Calculated properties

We ran DFT (PBEsol) on TaRu2Al5 (I4/mmm) and found that its theoretical band gap is 0.00 eV. When orthorhombic Al2In2As3Sb (#42) is calculated with DFT (r2SCAN), the mean atomic volume is 27.0 Å3/atom.